B3PW91 gives a Pb_Si center in beta-Si3N4 (P63/m, #176) (with 8.33% lead) a calculated widest gap near the Fermi level of 4.446 eV and a calculated gap between filled and empty levels of 4.446 eV. When undoped Si3N4 (amorphous) is measured, the band gap is 5.0 eV (approximate value). r²SCAN gives a neutral Nb_K center in orthorhombic perovskite KNbO3 (supercell size: 30 atoms) a mean outward shift of the defect site's first shell of neighbours of -0.045 Å and a largest shift of a host atom of 0.367 Å. HSE06 gives a Ni_Pt center in Ba2PtZn2 (C2/m, #12) (substitution level 1/6) a substitution energy of 1.97 eV. HSE06 gives the (001) surface of CuTiGe (I4/mmm, #139) (13.0 Å slab) a density of states within about 0.2 eV of the Fermi level of 0.389 states/eV per atom. HSE06+D3(BJ) gives a free-standing 2D crystal of TiMo2S5Se (Cm, #8) (2 layers thick) (remark: doubtful: this k-mesh is coarse for a metal) an ionization potential of 6.34 eV. r2SCAN+SOC predicts that SrPd2Au4 (I4/mmm, #139) has a density of states within about 0.4 eV of the Fermi level of 0.345 states/eV per atom. PET-OMat-S (machine-learned potential) gives Ir4Ni4Pd (I4/mmm) a bulk modulus of 243 GPa. r²SCAN predicts that a neutral Zn_Ga center (site 1 of 3) in Ca2Cu3ZnGa4 (P-4m2, #115) (30-atom host supercell, chemical potentials taken from the elemental phases) has a formation energy of 0.37 eV. PBEsol gives YMnAu4 (P4/mmm, #123) a formation energy of -0.41 eV per atom. PBEsol gives Ag4Cu (C2/c, #15) a volume of 15.7 Å³ per atom. rev-vdW-DF2 predicts that SrGe2I5Br (Cm, #8) has a formation energy of -1.11 eV per atom. mBJ gives BaSiS3 (C2/m, #12) a median energy of the optical transitions of 7.780 eV. LDA gives Zr2AgAuZn4 (Amm2) a calculated band gap of 0.00 eV. r²SCAN predicts that GdSnO (P4/nmm, #129) has a spin polarisation near the Fermi level of 7.02 % and a largest spin moment on one atom of 6.757 μB. HSE06 predicts that the (010) surface of Ag3AuS2 (Ibam, #72) (6.3 Å slab) has a calculated band gap of 2.71 eV. HSE06 predicts that the (10-10) surface of LaAg3Sb2 (P-3m1, #164) (4.0 Å slab) (remark: doubtful) has a work function of 3.95 eV.